Computed values

r2SCAN+rVV10 shifted to the HSE06 gap predicts that orthorhombic Ba2SnS4 in Pna21 has an onset of direct absorption at 1 per μm of 3.55 eV, a theoretical onset above band gap of 0.05 eV, an onset of direct absorption at 10 per μm of 3.75 eV, a direct absorption at 589 nm of 0.00 per μm and an efficiency of an ideal solar cell 0.5 μm thick by direct absorption of 1.1 %.
r2SCAN+U shifted to the HSE06 gap gives Ba2InUO6 in I4/m an onset of direct absorption at 1 per μm of 5.36 eV, a theoretical onset above band gap of 1.44 eV, an onset of direct absorption at 10 per μm of 5.75 eV, a direct absorption at 589 nm of 0.00 per μm and an efficiency of an ideal solar cell 0.5 μm thick by direct absorption of 0.0 %.
r2SCAN+rVV10 shifted to the HSE06 gap gives Ba2SiSe4 in P21/m an onset of direct absorption at 1 per μm of 3.30 eV, a theoretical onset above band gap of 0.04 eV, an onset of direct absorption at 10 per μm of 3.99 eV, a direct absorption at 589 nm of 0.00 per μm and an efficiency of an ideal solar cell 0.5 μm thick by direct absorption of 1.9 %.
r2SCAN+rVV10 shifted to the HSE06 gap predicts that K2Zr(C2O4)3·2H2O in C2/c has an onset of direct absorption at 1 per μm of 4.58 eV, a theoretical onset above band gap of 0.15 eV, an onset of direct absorption at 10 per μm of 6.20 eV, a direct absorption at 589 nm of 0.00 per μm and an efficiency of an ideal solar cell 0.5 μm thick by direct absorption of 0.0 %.
r2SCAN+rVV10 shifted to the HSE06 gap predicts that monoclinic SrCl2·2H2O in C2/c has an onset of direct absorption at 1 per μm of 6.77 eV, a theoretical onset above band gap of 0.07 eV, an onset of direct absorption at 10 per μm of 7.66 eV, a direct absorption at 589 nm of 0.00 per μm and an efficiency of an ideal solar cell 0.5 μm thick by direct absorption of 0.0 %.
r2SCAN shifted to the HSE06 gap gives BiOF in Pbcm an onset of direct absorption at 1 per μm of 5.06 eV, a theoretical onset above band gap of 0.64 eV, an onset of direct absorption at 10 per μm of 5.64 eV, a direct absorption at 589 nm of 0.00 per μm and an efficiency of an ideal solar cell 0.5 μm thick by direct absorption of 0.0 %.
r2SCAN shifted to the HSE06 gap predicts that scheelite GdTaO4 has an onset of direct absorption at 1 per μm of 6.40 eV, a theoretical onset above band gap of 0.22 eV, an onset of direct absorption at 10 per μm of 6.48 eV, a direct absorption at 589 nm of 0.00 per μm and an efficiency of an ideal solar cell 0.5 μm thick by direct absorption of 0.0 %.
r2SCAN shifted to the HSE06 gap predicts that wurtz-stannite Li2CdGeS4 has an onset of direct absorption at 1 per μm of 3.55 eV, a theoretical onset above band gap of 0.09 eV, an onset of direct absorption at 10 per μm of 4.20 eV, a direct absorption at 589 nm of 0.00 per μm and an efficiency of an ideal solar cell 0.5 μm thick by direct absorption of 1.1 %.
r2SCAN+rVV10 shifted to the HSE06 gap predicts that orthorhombic NbO2Br in Pnma has an onset of direct absorption at 1 per μm of 2.98 eV, a theoretical onset above band gap of 0.26 eV, an onset of direct absorption at 10 per μm of 3.05 eV, a direct absorption at 589 nm of 0.00 per μm and an efficiency of an ideal solar cell 0.5 μm thick by direct absorption of 4.6 %.
r2SCAN+rVV10 shifted to the HSE06 gap gives monoclinic C6H2BrF3 in Pc an onset of direct absorption at 1 per μm of 5.29 eV, a theoretical onset above band gap of 0.02 eV, an onset of direct absorption at 10 per μm of 5.31 eV, a direct absorption at 589 nm of 0.00 per μm and an efficiency of an ideal solar cell 0.5 μm thick by direct absorption of 0.0 %.
r2SCAN shifted to the HSE06 gap predicts that orthorhombic Ga2Al2As2O9 in Pbam has an onset of direct absorption at 1 per μm of 5.24 eV, a theoretical onset above band gap of 0.25 eV, an onset of direct absorption at 10 per μm of 5.76 eV, a direct absorption at 589 nm of 0.00 per μm and an efficiency of an ideal solar cell 0.5 μm thick by direct absorption of 0.0 %.
r2SCAN shifted to the HSE06 gap gives rhombohedral Sm(HCO2)3 in R3m (remark: 4f levels left out) an onset of direct absorption at 1 per μm of 6.18 eV, a theoretical onset above band gap of 0.21 eV, an onset of direct absorption at 10 per μm of 7.04 eV, a direct absorption at 589 nm of 0.00 per μm and an efficiency of an ideal solar cell 0.5 μm thick by direct absorption of 0.0 %.
r2SCAN+rVV10 shifted to the HSE06 gap gives monoclinic Li3GdI2Br4 in C2 an onset of direct absorption at 1 per μm of 4.48 eV, a theoretical onset above band gap of 0.46 eV, an onset of direct absorption at 10 per μm of 5.70 eV, a direct absorption at 589 nm of 0.00 per μm and an efficiency of an ideal solar cell 0.5 μm thick by direct absorption of 0.0 %.
r2SCAN+rVV10 shifted to the HSE06 gap predicts that monoclinic C5H6O3 in P21/c has an onset of direct absorption at 1 per μm of 5.62 eV, a theoretical onset above band gap of 0.09 eV, an onset of direct absorption at 10 per μm of 6.35 eV, a direct absorption at 589 nm of 0.00 per μm and an efficiency of an ideal solar cell 0.5 μm thick by direct absorption of 0.0 %.
r2SCAN+rVV10 shifted to the HSE06 gap gives C9H16B10O in P-1 an onset of direct absorption at 1 per μm of 4.77 eV, a theoretical onset above band gap of 0.01 eV, an onset of direct absorption at 10 per μm of 4.77 eV, a direct absorption at 589 nm of 0.00 per μm and an efficiency of an ideal solar cell 0.5 μm thick by direct absorption of 0.0 %.
r2SCAN+U shifted to the HSE06 gap gives monoclinic CrVO3 in C2 an onset of direct absorption at 1 per μm of 2.89 eV, a theoretical onset above band gap of 0.07 eV, an onset of direct absorption at 10 per μm of 3.06 eV, a direct absorption at 589 nm of 0.00 per μm and an efficiency of an ideal solar cell 0.5 μm thick by direct absorption of 5.6 %.